| Crystal | System | Functional | Calculated band gap [eV] |
|---|---|---|---|
| SrSbSe3 | two-dimensional structure | HSE06 | 2.19 |